Computed values

r2SCAN predicts that BaMg2Sb2 [C2/c] has a shortest distance between magnesium and a neighbouring atom of 2.795 angstrom.